Computed values

Rb3(B12H12)Cl in R-3m by r²SCAN => mh (∥ ab) 4.2 mₑ, hole mass parallel to the c-axis 6.3 mₑ
triclinic Mg3V4P6O24 in P-1 by r2SCAN+U => stiffness coefficient c24 10.2 GPa, stiffness coefficient c25 -8.2 GPa, stiffness coefficient c26 -1.6 GPa, stiffness coefficient c34 0.6 GPa, stiffness coefficient c35 -9.4 GPa, stiffness coefficient c36 -1.6 GPa